Computed values

atomic Br adsorbed on Si-terminated ZrSi2(021) (axes c < a < b); rev-vdW-DF2 (remark: this method missed its lab check); E_ad (negative = bound): -3.48 eV; formation energy (reference species: HBr(g), H2(g)): -1.80 eV
W(NtBu)2(NMe2)2 adsorbed on a free monolayer of h-BN, coverage 0.74 per nm², intact; RPBE-D3//r2SCAN+rVV10 (remark: not checked against measurements); energy of adsorption, negative when adsorption is favorable: -0.78 eV
NEt3 adsorbed on amorphous SiO2 with 4.1 OH per nm², non-dissociative adsorption, θ = 0.69 nm⁻²; HSE06-D3//r2SCAN+rVV10 (remark: the same calculation in r2SCAN+rVV10 missed its lab check; one small patch, and a learned potential made the glass; the surface is metastable, as it has a lower form; at best metastable, as a reacted form is lower in r2SCAN+rVV10); energy of adsorption, negative when adsorption is favorable: -1.03 eV
N2 adsorbed on the N-precovered (9.7 nm⁻²), Si-terminated (112) surface of tetragonal MoSi2, slab cell with a surface area of 1.24 nm²; rev-vdW-DF2 (remark: this method missed its lab check on clean surfaces; the surface itself rearranges; the layer has a lower arrangement that the search missed; may include a further rebuilding of the surface); E_ad (negative = bound): -0.14 eV; ΔE_ads relative to the clean surface (positive = weaker adsorption): -0.02 eV
F adatom on a bare NiAl(110) slab, surface coverage 1.08 /nm²; rev-vdW-DF2 (remark: the same calculation in r2SCAN+rVV10 missed its lab check); energy of adsorption, negative when adsorption is favorable: -4.88 eV; energy of adsorption from half an isolated F2 molecule: -3.70 eV
HexSH adsorbed on amorphous HfO2 with 6.7 OH per nm², non-dissociative adsorption, θ = 0.84 nm⁻²; RPBE-D3//r2SCAN+rVV10 (remark: not checked against measurements; one small patch, and a learned potential made the glass); energy of adsorption, negative when adsorption is favorable: -1.20 eV
SiMe3(NEt2) adsorbed on TiN(111), with a full layer of O in the places of the next N, and H on one O in three, non-dissociative adsorption, θ = 1.08 nm⁻²; vdW-DF2 (remark: not checked against measurements; an idealized termination); energy of adsorption, negative when adsorption is favorable: -0.97 eV
SiMe3(NHSiMe3) adsorbed on fluorinated monoclinic ZrO2(-111), with 18.0 F per nm², non-dissociative adsorption, θ = 0.75 nm⁻²; HSE06-D3//r2SCAN+rVV10 (remark: not checked against measurements; the surface is metastable, as it has a lower form; a bond of the surface opens); energy of adsorption, negative when adsorption is favorable: -0.97 eV